Computed values

crystal & symmetry & theory & V/N [Å³/atom] \\
\hline
Mn2BaAs2O & P4/mmm & r2SCAN & 19 \\
strontium chromium manganese phosphide Sr2CrMn2P3 & P3m1 & r2SCAN & 22 \\